Calculated properties

the bimolecular gas-phase exchange Ta(CH3O)5 + Si2H6 → TaH(CH3O)4 + CH3OSiH2SiH3 was studied in PW6B95-D3(BJ)//ωB97X-D3(BJ) (remark: not checked against measurements), where its reaction enthalpy at 298 K equals 50.0 kJ/mol.

Within DFT-r2SCAN, an In atom (bonded to 6 O; to 5 O without the defect; 2.75 Å from the defect) at interstitial H (charge -1; as a hydroxyl; nearest metals Zn at 2.5 Å, Zn at 2.6 Å, In at 2.7 Å, In at 2.8 Å and In at 3.1 Å) in amorphous In-Ga-Zn-O (In:Ga:Zn = 1:3:6) (remark: not checked against measurements; a learned potential made the glass; metals trap two of the electrons, and in HSE06 such forms are almost never as stable as charge +1; without the cell's charged background, about 0.2 eV higher per unit of positive charge; with the core hole its sign may differ) is found to have an initial-state In 1s binding-energy shift (relative to its element's mean in the defect-free film) of 0.00 eV and an initial-state In 1s binding-energy shift (relative to the same atom without the defect) of 0.07 eV.

Within r2SCAN+rVV10, the reaction AlMe2* → AlMe* + Me* (further dissociation; following AlMe3 → AlMe2* + Me*; the grafted Al is bonded to two Ge of the surface) on bare Ge(100), with buckled dimers (p(2×2)) (1.28 nm² cell) is found to have a C-Ge distance at the transition state (a bond that the reaction forms) of 2.44 Å, a Al-C distance at the transition state (a bond that the reaction breaks) of 2.30 Å and a lower bound on the transition state's imaginary frequency of 369 cm-1.

An isolated 0.7 nm thick (110) slab of cubic Nb (space group Im-3m) (3 atomic layers thick, top surface covered by an ordered nitrogen overlayer at 6.4 atoms nm⁻², T = 300 K, current ∥ [001]) was studied in PBEsol on rescaled r2SCAN geometries (remark: not checked against measurements), where its ballistic conductance per width equals 10.6 G₀/nm, its ballistic conductance per cross-sectional area equals 1.18 ×10¹⁵ S/m², its ratio to the bulk's ballistic conductance per area equals 0.598, its ratio to the bulk's conductivity (at the same constant relaxation time) equals 0.475 and its ratio to the clean film's ballistic conductance (along the same crystal direction) equals 0.648.